Calculated properties

When LaMg3Ir2 (C2/m) is calculated with r²SCAN, the average Bader charge of La is 1.50 e, the average Bader charge of Mg is 1.47 e and the average Bader charge of Ir is -2.95 e.